DFT results

| crystal | space group | case | functional | remark | result |
|---|---|---|---|---|---|
| Mg2HgSeTe2 | Cm | - | MACE-MPA-0 (machine-learned potential) | - | softest optical mode frequency at q = 0 (negative if unstable) 36.27 cm⁻¹ |
| tetragonal Zr₂PdAuCu₂In₂ | P-4m2 | - | r²SCAN | - | mean atomic volume 17.5 Å³/atom |
| tetragonal Li₂Te | P4/nmm | - | DD-r²SCANH | - | calculated bandgap energy 3.27 eV |
| Pb2Sn2SeTe3 | R3m | - | rev-vdW-DF2 | - | mean atomic volume 33.4 Å³/atom |
| monoclinic Mg₄TaPN₆ | Cm | - | PET-OMAD-S (machine-learned potential) | - | softest optical mode frequency at q = 0 (negative if unstable) 160.5 cm⁻¹ |
| monoclinic PbSn₂ZnSe₂S₂ | Cm | - | MACE-MPA-0 (machine-learned potential) | - | isotropic shear modulus μ (Hill approximation) 12.59 GPa; Young's modulus E in the Hill approximation 32.42 GPa; highest phonon frequency at q = 0 for the cell used in the calculation 248.5 cm⁻¹; excess enthalpy over a mechanical mixture of Cm PbSn₂ZnS₄ and Cm PbSn₂ZnSe₄ 3.016 meV per atom; Hill-averaged Poisson ratio 0.287; polycrystalline longitudinal sound velocity 2.768 km s⁻¹ |
| rhombohedral CsRbK₂MgAs₂ | R3m | - | r²SCAN | - | calculated density 2.599 g/cm³; mean distance to the closest neighbouring atom 3.095 Å; cell length a 5.952 Å; cell parameter along the c axis 29.41 Å; mean distance between the magnesium site and the 2 closest atoms 2.457 Å |
| Cd3ZnS4 | P-43m | - | r²SCAN | - | cell length a 5.756 Å; calculated density 4.621 g/cm³; mean distance to the closest neighbouring atom 2.425 Å; smallest first-neighbour distance of zinc 2.355 Å; largest Zn–ligand distance in the first coordination shell 2.355 Å |
| half-Heusler ZrRuTe | - | uniaxially strained by +0.8% along [111] | N12 | - | strain energy E_s 0.699 meV per atom; axial stress under uniaxial loading (tensile positive) 1.449 GPa |
| monoclinic WMoSiGe₃ | Cm | - | HSE06 | doubtful: it includes the strain energy of another functional's geometry | formation energy -0.15 eV/atom |
| rhombohedral In₂Al₂As₃Sb | R3m | uniaxially strained by +3% along [1-100] | SG4 | - | softest optical mode frequency at q = 0 (negative if unstable) 25.86 cm⁻¹ |
| tetragonal AgGaSn₂ | P4/mmm | - | optPBE-vdW | - | bulk modulus K 45 GPa |
| tetragonal PbZnTe₂ | P-4m2 | - | WC | doubtful: it includes the strain energy of another functional's geometry | formation energy -0.19 eV/atom |
| tetragonal BaNbAuAs₂ | I-4m2 | - | rSCAN | doubtful: it includes the strain energy of another functional's geometry | formation energy -0.70 eV/atom |
| Be2SnGeAs4 | I-4 | +2% biaxial strain in the (001) plane, other dimensions held | GGA-PBEsol | - | strain energy E_s 8.179 meV per atom; average in-plane stress (σ_xx + σ_yy)/2 (tensile > 0) 3.027 GPa |
| orthorhombic CdHg₄Se₄Te | Imm2 | - | r²SCAN+rVV10 | - | mean atomic volume 30.0 Å³/atom |